Simulation summary

Calculations on Ga2GeSe (space group I-42d) with MS-PBEl yield a CBM effective mass of 0.03 m₀.
Calculations on the rubidium silver indium iodide Rb₂AgInI₄ (space group P2/m) with SCAN yield a CBM effective mass of 0.47 m₀.